When Ti9Zn3C2N (#164) is calculated with DFT (LDA) (remark: doubtful: it includes the strain energy of another functional's geometry), the mixing enthalpy with respect to Pm-3m Ti3ZnN and Pm-3m Ti3ZnC is -2.104 meV per atom.